First-principles data

formula	symmetry	method	result
CoNbTe$_{2}$	Cmce	r2SCAN meta-GGA	minimum spin-wave velocity 9.9 km s⁻¹
NiAuZn$_{6}$	C2/m	r2SCAN meta-GGA	absolute value of the nuclear quadrupole coupling constant of gold 103 MHz; highest NQR transition frequency for Au 57.4 MHz